At the r2SCAN+rVV10 level, tetragonal gadolinium zinc antimonide Gd$_{2}$ZnSb$_{4}$ (P$\bar{4}$m2, tetragonal) shows a net magnetic moment μ of 0.00 μB per atom.
According to r2SCAN meta-GGA, monoclinic Sr$_{2}$Ir$_{2}$GeAs (P2$_{1}$, monoclinic) has a net magnetic moment μ of 0.00 μB per atom.
According to r2SCAN meta-GGA, orthorhombic lithium lanthanum sulfide LiLaS$_{2}$ (Pnma, orthorhombic) has a net magnetic moment μ of 0.00 μB per atom.
According to r2SCAN+U, rhombohedral potassium cobalt oxide KCoO$_{2}$ (R$\bar{3}$c, rhombohedral) (remark: the magnetic order is undecided) has a net magnetic moment μ of 0.33 μB per atom.